Calculated properties

Zn5CuIr2 (I4/mmm) by r2SCAN-L (remark: doubtful) -> electronic density of states near the Fermi level (within about 0.4 eV) 0.342 states/eV per atom